{"compound": "CaH2O2-II", "method": "DD-RSH-CAM", "computed excess of the least direct gap over the band gap by DD-RSH-CAM [eV]": 0.00}
{"compound": "Bi3InS6", "space_group": "R3m", "method": "DD-RSH-CAM with spin-orbit coupling", "computed excess of the least direct gap over the band gap by DD-RSH-CAM [eV]": 0.00}
{"compound": "InGa2AlO6", "space_group": "P-1", "method": "DD-RSH-CAM with spin-orbit coupling", "computed excess of the least direct gap over the band gap by DD-RSH-CAM [eV]": 0.05}
{"compound": "As4Se3", "space_group": "Pnma", "method": "DD-RSH-CAM with spin-orbit coupling", "computed excess of the least direct gap over the band gap by DD-RSH-CAM [eV]": 0.00}
{"compound": "tetragonal S2Si", "space_group": "I-42d", "method": "DD-RSH-CAM", "computed excess of the least direct gap over the band gap by DD-RSH-CAM [eV]": 0.00}
{"compound": "In2S8Zn5", "space_group": "C2", "method": "DD-RSH-CAM with spin-orbit coupling", "computed excess of the least direct gap over the band gap by DD-RSH-CAM [eV]": 0.00}
{"compound": "pyrargyrite Ag3S3Sb", "method": "DD-RSH-CAM with spin-orbit coupling", "computed excess of the least direct gap over the band gap by DD-RSH-CAM [eV]": 0.59}
{"compound": "AgGaMg2Te4", "space_group": "I-42m", "method": "DD-RSH-CAM with spin-orbit coupling", "computed excess of the least direct gap over the band gap by DD-RSH-CAM [eV]": 0.00}
{"compound": "Ba2CdTe3", "space_group": "Pnma", "method": "DD-RSH-CAM with spin-orbit coupling", "computed excess of the least direct gap over the band gap by DD-RSH-CAM [eV]": 0.00}
{"compound": "HfNaO6SbSr", "space_group": "F-43m", "method": "DD-RSH-CAM with spin-orbit coupling", "computed excess of the least direct gap over the band gap by DD-RSH-CAM [eV]": 0.00}
{"compound": "AgNa2Sc3Se6", "space_group": "P-31m", "method": "DD-RSH-CAM with spin-orbit coupling", "computed excess of the least direct gap over the band gap by DD-RSH-CAM [eV]": 0.73}
{"compound": "Sr2SeS", "space_group": "R-3m", "method": "DD-RSH-CAM with spin-orbit coupling", "computed excess of the least direct gap over the band gap by DD-RSH-CAM [eV]": 0.63}
{"compound": "Ag2AlGaTe4", "space_group": "I-4", "method": "DD-RSH-CAM with spin-orbit coupling", "computed excess of the least direct gap over the band gap by DD-RSH-CAM [eV]": 0.00}
{"compound": "Cd4Ga2HgSe8", "space_group": "P2", "method": "DD-RSH-CAM with spin-orbit coupling", "computed excess of the least direct gap over the band gap by DD-RSH-CAM [eV]": 0.00}
{"compound": "ordered In0.25Ga0.75N", "space_group": "Cm", "method": "DD-RSH-CAM with spin-orbit coupling", "computed excess of the least direct gap over the band gap by DD-RSH-CAM [eV]": 0.00}
{"compound": "Ag2Se3Si", "space_group": "Cmc21", "method": "DD-RSH-CAM with spin-orbit coupling", "computed excess of the least direct gap over the band gap by DD-RSH-CAM [eV]": 0.25}
{"compound": "ZnAl2GeN4", "space_group": "Pmn21", "method": "DD-RSH-CAM with spin-orbit coupling", "computed excess of the least direct gap over the band gap by DD-RSH-CAM [eV]": 0.00}
{"compound": "SrAu2O4", "space_group": "I41/a", "method": "DD-RSH-CAM with spin-orbit coupling", "computed excess of the least direct gap over the band gap by DD-RSH-CAM [eV]": 0.00}
{"compound": "chalcopyrite AgGaTe2", "method": "DD-RSH-CAM with spin-orbit coupling", "computed excess of the least direct gap over the band gap by DD-RSH-CAM [eV]": 0.00}
{"compound": "CdMgP4Sn2", "space_group": "I-4", "method": "DD-RSH-CAM with spin-orbit coupling", "computed excess of the least direct gap over the band gap by DD-RSH-CAM [eV]": 0.00}
{"compound": "SbSe3Y", "space_group": "P21/m", "method": "DD-RSH-CAM with spin-orbit coupling", "computed excess of the least direct gap over the band gap by DD-RSH-CAM [eV]": 0.42}
{"compound": "O7V2Zn2", "space_group": "P-1", "method": "DD-RSH-CAM with spin-orbit coupling", "computed excess of the least direct gap over the band gap by DD-RSH-CAM [eV]": 0.12}
{"compound": "BiCsO2", "space_group": "C2/c", "method": "DD-RSH-CAM with spin-orbit coupling", "computed excess of the least direct gap over the band gap by DD-RSH-CAM [eV]": 0.01}
{"compound": "Ga2Se3", "space_group": "P21/m", "method": "DD-RSH-CAM with spin-orbit coupling", "computed excess of the least direct gap over the band gap by DD-RSH-CAM [eV]": 0.00}
{"compound": "Bi3O6Sc", "space_group": "R-3", "method": "DD-RSH-CAM with spin-orbit coupling", "computed excess of the least direct gap over the band gap by DD-RSH-CAM [eV]": 0.10}
{"compound": "BaGa2GeS6", "space_group": "P1", "method": "DD-RSH-CAM with spin-orbit coupling", "computed excess of the least direct gap over the band gap by DD-RSH-CAM [eV]": 0.09}
{"compound": "pyrochlore Hf2La2O7", "method": "DD-RSH-CAM with spin-orbit coupling", "computed excess of the least direct gap over the band gap by DD-RSH-CAM [eV]": 0.00}
{"compound": "Ba2BiInSe5", "space_group": "Cmc21", "method": "DD-RSH-CAM with spin-orbit coupling", "computed excess of the least direct gap over the band gap by DD-RSH-CAM [eV]": 0.31}
{"compound": "AlCdSbTe", "space_group": "R3m", "method": "DD-RSH-CAM with spin-orbit coupling", "computed excess of the least direct gap over the band gap by DD-RSH-CAM [eV]": 0.00}
{"compound": "C2F4O4S", "space_group": "P21/c", "method": "DD-RSH-CAM", "computed excess of the least direct gap over the band gap by DD-RSH-CAM [eV]": 0.03}
{"compound": "BeO", "space_group": "P42/mnm", "method": "DD-RSH-CAM", "computed excess of the least direct gap over the band gap by DD-RSH-CAM [eV]": 0.04}
{"compound": "wurtzstannite CdCu2GeS4", "method": "DD-RSH-CAM with spin-orbit coupling", "computed excess of the least direct gap over the band gap by DD-RSH-CAM [eV]": 0.00}